{"compound": "(10-11)-oriented Pt7Ag6 surface", "space_group": "R-3m", "system": "4.5 Å film", "method": "LDA", "E_vac − E_F [eV]": 5.04}
{"compound": "Zr2TeSe", "space_group": "Amm2", "method": "BEEF-vdW", "D(E) averaged from about 0.4 eV below to about 0.4 eV above E_F [states/eV per atom]": 0.470, "alloy formation enthalpy from the P63/mmc parent compounds ZrTe and ZrSe [meV atom⁻¹]": 36.38}